Simulation summary

Compound  Space group  System  Theory  Strain energy [meV per atom]  Average of the two in-plane principal stresses (tension taken as positive) [GPa]
Ti2MoPtSi4  Pm, monoclinic  ε_biax = +3% in the (001) plane  DFT (PBEsol)  3.288  1.951